Bi3AlBa3 in Cmce, orthorhombic by r2SCAN + spin-orbit coupling → valence spin splitting 0.00 meV, valence spin splitting coefficient α 0.00 eV Å, conduction spin splitting 0.00 meV, conduction spin splitting coefficient α 0.00 eV Å
MgSr3Sb2O9 in P-3m1, trigonal by r2SCAN + spin-orbit coupling → valence spin splitting 0.00 meV, valence spin splitting coefficient α 0.00 eV Å, conduction spin splitting 0.00 meV, conduction spin splitting coefficient α 0.00 eV Å
LaVO2(IO3)4·H2O in P21, monoclinic by r2SCAN + spin-orbit coupling → valence spin splitting 4 meV, conduction spin splitting 4 meV
C13H10BrN3O in P-1, triclinic by r2SCAN + spin-orbit coupling → valence spin splitting 0.00 meV, valence spin splitting coefficient α 0.00 eV Å, conduction spin splitting 0.00 meV, conduction spin splitting coefficient α 0.00 eV Å
Sr7O13B4 in C2/c, monoclinic by r2SCAN + spin-orbit coupling → valence spin splitting 0.00 meV, valence spin splitting coefficient α 0.00 eV Å, conduction spin splitting 0.00 meV, conduction spin splitting coefficient α 0.00 eV Å
C8H6Cl2LiN2O5 in P-1, triclinic by r2SCAN + spin-orbit coupling → valence spin splitting 0.00 meV, valence spin splitting coefficient α 0.00 eV Å, conduction spin splitting 0.00 meV, conduction spin splitting coefficient α 0.00 eV Å
TiLiCsF6 in Pbcn, orthorhombic by r2SCAN + spin-orbit coupling → valence spin splitting 0.00 meV, valence spin splitting coefficient α 0.00 eV Å, conduction spin splitting 0.00 meV, conduction spin splitting coefficient α 0.00 eV Å
HfCl4 in P2/c by r2SCAN + spin-orbit coupling → valence spin splitting 0.00 meV, valence spin splitting coefficient α 0.00 eV Å, conduction spin splitting 0.00 meV, conduction spin splitting coefficient α 0.00 eV Å
Ba2Cu2O3 in C2/m by r2SCAN + spin-orbit coupling → valence spin splitting 0.00 meV, valence spin splitting coefficient α 0.00 eV Å, conduction spin splitting 0.00 meV, conduction spin splitting coefficient α 0.00 eV Å
Sb2Se2S in R3m, rhombohedral by r2SCAN + spin-orbit coupling → valence spin splitting 22 meV, valence spin splitting coefficient α 0.39 eV Å, conduction spin splitting 49 meV, conduction spin splitting coefficient α 1.1 eV Å
C7H6N4O4 in P-1, triclinic by r2SCAN + spin-orbit coupling → valence spin splitting 0.00 meV, valence spin splitting coefficient α 0.00 eV Å, conduction spin splitting 0.00 meV, conduction spin splitting coefficient α 0.00 eV Å
Be2I3Cl in Cm by r2SCAN + spin-orbit coupling → valence spin splitting 11 meV, valence spin splitting coefficient α 0.25 eV Å, conduction spin splitting 13 meV
Cs2PCl7 in Fm-3m, cubic by r2SCAN + spin-orbit coupling → valence spin splitting 0.00 meV, valence spin splitting coefficient α 0.00 eV Å, conduction spin splitting 0.00 meV, conduction spin splitting coefficient α 0.00 eV Å
MoBa3N4 in Pbca, orthorhombic by r2SCAN + spin-orbit coupling → valence spin splitting 0.00 meV, valence spin splitting coefficient α 0.00 eV Å, conduction spin splitting 0.00 meV, conduction spin splitting coefficient α 0.00 eV Å
RhCoHf2Sb2 in Pm, monoclinic by r2SCAN + spin-orbit coupling → valence spin splitting 5 meV, valence spin splitting coefficient α 0.08 eV Å, conduction spin splitting 0.00 meV, conduction spin splitting coefficient α 0.05 eV Å
C14H11BrN2O4 in P-1, triclinic by r2SCAN + spin-orbit coupling → valence spin splitting 0.00 meV, valence spin splitting coefficient α 0.00 eV Å, conduction spin splitting 0.00 meV, conduction spin splitting coefficient α 0.00 eV Å